DFT results

Formula  Space group  Functional  Result
Al3SnB4O12  R32  r2SCAN  average vibrational frequency of the aluminum atoms 416 cm⁻¹; average vibrational frequency of the tin atoms 125 cm⁻¹; average vibrational frequency of the boron atoms 906 cm⁻¹; average vibrational frequency of the oxygen atoms 538 cm⁻¹
Cs3Ca2MgCl9  P-3m1  r2SCAN+rVV10  average vibrational frequency of the cesium atoms 52 cm⁻¹; average vibrational frequency of the calcium atoms 202 cm⁻¹; average vibrational frequency of the magnesium atoms 236 cm⁻¹; average vibrational frequency of the chlorine atoms 140 cm⁻¹
MnSnS3  Pnma  r2SCAN+rVV10  phonon band centre 198 cm⁻¹; ΘD from the first moment of the phonon DOS 380 K; width of the largest phonon bandgap 0 cm⁻¹; vibrational energy at 0 K 36.9 meV per atom; specific isochoric heat capacity cv at T = 298 K 0.423 J/(g K)
BiNiHo  F-43m  r2SCAN  phonon band centre 123 cm⁻¹; ΘD from the first moment of the phonon DOS 236 K; width of the largest phonon bandgap 0 cm⁻¹; vibrational energy at 0 K 22.9 meV per atom; specific isochoric heat capacity cv at T = 298 K 0.168 J/(g K)
CsEr6CI12  R-3  r2SCAN+rVV10  average vibrational frequency of the cesium atoms 39 cm⁻¹; average vibrational frequency of the erbium atoms 104 cm⁻¹; average vibrational frequency of the carbon atoms 268 cm⁻¹; average vibrational frequency of the iodine atoms 83 cm⁻¹
TaRuSb  F-43m  r2SCAN  average vibrational frequency of the tantalum atoms 140 cm⁻¹; average vibrational frequency of the ruthenium atoms 205 cm⁻¹; average vibrational frequency of the antimony atoms 165 cm⁻¹
V5S8 (pentavanadium octasulfide)  C2/m  r2SCAN  average vibrational frequency of the vanadium atoms 220 cm⁻¹; average vibrational frequency of the sulfur atoms 272 cm⁻¹
Th3Sb4  I-43d  r2SCAN+rVV10  average vibrational frequency of the thorium atoms 89 cm⁻¹; average vibrational frequency of the antimony atoms 118 cm⁻¹
ordered W0.75Mo0.25  P4/mmm  r2SCAN  average vibrational frequency of the tungsten atoms 158 cm⁻¹; average vibrational frequency of the molybdenum atoms 218 cm⁻¹
Ba(BrO3)2 (barium bromate)  C2/c  r2SCAN  average vibrational frequency of the barium atoms 95 cm⁻¹; average vibrational frequency of the bromine atoms 256 cm⁻¹; average vibrational frequency of the oxygen atoms 396 cm⁻¹
Ag6CrSiO8  I41/amd  r2SCAN  average vibrational frequency of the silver atoms 98 cm⁻¹; average vibrational frequency of the chromium atoms 427 cm⁻¹; average vibrational frequency of the silicon atoms 538 cm⁻¹; average vibrational frequency of the oxygen atoms 434 cm⁻¹
Co7W  P-6m2  r2SCAN  average vibrational frequency of the tungsten atoms 132 cm⁻¹; average vibrational frequency of the cobalt atoms 204 cm⁻¹
YbAuSb  P63mc  r2SCAN  average vibrational frequency of the ytterbium atoms 76 cm⁻¹; average vibrational frequency of the gold atoms 64 cm⁻¹; average vibrational frequency of the antimony atoms 117 cm⁻¹
CdPbSrO2Br2  Cm  r2SCAN  average vibrational frequency of the strontium atoms 122 cm⁻¹; average vibrational frequency of the lead atoms 84 cm⁻¹; average vibrational frequency of the cadmium atoms 112 cm⁻¹; average vibrational frequency of the oxygen atoms 372 cm⁻¹; average vibrational frequency of the bromine atoms 84 cm⁻¹
C18H16MnN5O4  P-1  r2SCAN+rVV10  average vibrational frequency of the manganese atoms 269 cm⁻¹; average vibrational frequency of the carbon atoms 865 cm⁻¹; average vibrational frequency of the oxygen atoms 543 cm⁻¹; average vibrational frequency of the nitrogen atoms 668 cm⁻¹; average vibrational frequency of the hydrogen atoms 1689 cm⁻¹
RhY3O6  R-3  r2SCAN  average vibrational frequency of the yttrium atoms 197 cm⁻¹; average vibrational frequency of the rhodium atoms 238 cm⁻¹; average vibrational frequency of the oxygen atoms 420 cm⁻¹
CsC4O3SF9  P21  r2SCAN+rVV10  average vibrational frequency of the cesium atoms 66 cm⁻¹; average vibrational frequency of the carbon atoms 977 cm⁻¹; average vibrational frequency of the oxygen atoms 491 cm⁻¹; average vibrational frequency of the sulfur atoms 664 cm⁻¹; average vibrational frequency of the fluorine atoms 383 cm⁻¹
hexagonal Mn5Si3  P63/mcm  r2SCAN  average vibrational frequency of the manganese atoms 212 cm⁻¹; average vibrational frequency of the silicon atoms 320 cm⁻¹
Ni5O8  C2/m  r2SCAN+U  average vibrational frequency of the nickel atoms 313 cm⁻¹; average vibrational frequency of the oxygen atoms 507 cm⁻¹
SnGeVO6  P4_2nm  r2SCAN+U  average vibrational frequency of the tin atoms 213 cm⁻¹; average vibrational frequency of the germanium atoms 266 cm⁻¹; average vibrational frequency of the vanadium atoms 319 cm⁻¹; average vibrational frequency of the oxygen atoms 488 cm⁻¹
As2O2Cl6  P2_1/c  r2SCAN+rVV10  average vibrational frequency of the arsenic atoms 263 cm⁻¹; average vibrational frequency of the oxygen atoms 481 cm⁻¹; average vibrational frequency of the chlorine atoms 182 cm⁻¹
LaGa3B4O12  R32  r2SCAN  average vibrational frequency of the lanthanum atoms 133 cm⁻¹; average vibrational frequency of the gallium atoms 230 cm⁻¹; average vibrational frequency of the boron atoms 900 cm⁻¹; average vibrational frequency of the oxygen atoms 520 cm⁻¹
Nb4B3C2  Cmcm  r2SCAN  average vibrational frequency of the niobium atoms 216 cm⁻¹; average vibrational frequency of the boron atoms 598 cm⁻¹; average vibrational frequency of the carbon atoms 584 cm⁻¹
C6H12MnN8O4  P-1  r2SCAN+rVV10  average vibrational frequency of the manganese atoms 191 cm⁻¹; average vibrational frequency of the carbon atoms 845 cm⁻¹; average vibrational frequency of the oxygen atoms 429 cm⁻¹; average vibrational frequency of the nitrogen atoms 685 cm⁻¹; average vibrational frequency of the hydrogen atoms 1639 cm⁻¹